Computed values

Q: What does r2SCAN with semicore states give for an O atom (bonded to 1 In, 1 Ga and 1 Zn at 1.81 to 2.05 Å) in amorphous InGaZnO4 (cooled at 3 K/ps) (defect-free, quenched sample 3) (remark: such values missed their lab check; a learned potential made the glass)?
A: The oxygen-17 quadrupolar coupling C_Q is 5.67 MHz.